Computed values

r2SCAN meta-GGA run on Ca5Pd6Si6 (Im-3m) finished: V/N = 19.2 A^3/atom
r2SCAN meta-GGA run on Sr₂RbSbO₅ (Immm, orthorhombic) finished: Rb 4p orbital occupancy per atom = 6.0, Rb 4p-band center vs. VBM (occupied states) = -9.44 eV, Sb 5s orbital occupancy per atom = 0.7, Sb 5s-band center vs. VBM (occupied states) = -7.53 eV, Sb 5p orbital occupancy per atom = 1.1, Sb 5p-band center vs. VBM (occupied states) = -4.02 eV
r2SCAN meta-GGA run on Mg2Pd8In (C2/m) finished: interband contribution to ε2 at 0.5 eV = 60, interband contribution to ε2 at 0.75 eV = 49, interband contribution to ε2 at 1 eV = 42, interband contribution to ε2 at 1.25 eV = 30, interband contribution to ε2 at 1.5 eV = 24, interband contribution to ε2 at 2 eV = 18
r²SCAN+U+rVV10 run on VTl₂Br₄ (Pbam, orthorhombic) finished: opposite-spin valence band edge below the VBM = 1.20 eV, opposite-spin conduction band edge above the CBM = 0.08 eV
r2SCAN meta-GGA run on KNa2InF6 (R3) finished: average Bader volume per K atom = 19.3 Å^3, average Bader volume per Na atom = 8.4 Å^3, average Bader volume per In atom = 11.6 Å^3, average Bader volume per F atom = 17.5 Å^3
r2SCAN meta-GGA run on Fe₂Ca₃Ge₄ (C2/m, monoclinic) finished: C44 = 38.7 GPa, C55 = 38.3 GPa, C66 = 52.4 GPa, C15 = 13.5 GPa, C25 = -4.0 GPa, C35 = -7.3 GPa
r²SCAN+U run on RuNiLaRaO₆ (I-4, tetragonal) finished: density of states effective mass for electrons = 11 m0, NC (300 K) = 8.8e+20 per cm³, energy offset of the next same-spin conduction band = 0.06 eV, mh* = 3.5 m0, hole DOS mass mdh = 3.0 m0, valence band effective density of states Nv at 300 K = 1.3e+20 per cm³
r2SCAN meta-GGA run on Al₂In₂Ba (P4/nmm, tetragonal) finished: formation energy per atom = -0.38 eV per atom
HSE06 hybrid DFT run on AmFeCuBaO₅ (P4mm, tetragonal) finished: calculated band gap = 1.87 eV
r2SCAN meta-GGA run on RhMn₂Se₄ (Cm, monoclinic) finished: Mn 3d orbital occupancy per atom = 5.3, mean energy of the filled manganese 3d states measured from the Fermi level = -3.43 eV, Rh 4d orbital occupancy per atom = 8.0, mean energy of the filled rhodium 4d states measured from the Fermi level = -2.77 eV, Se 4p orbital occupancy per atom = 4.6, mean energy of the filled selenium 4p states measured from the Fermi level = -3.55 eV
r²SCAN+U run on SrCo₂(HAsO₄)(AsO₄)(OH)·H₂O (P2₁/c, monoclinic) finished: calculated band gap = 3.31 eV
r2SCAN meta-GGA run on Sn₃Mg₂ (Imma, orthorhombic) finished: wavelength of the dip in R(λ) = 430 nm, reflectivity at the bottom of the spectral dip = 43 %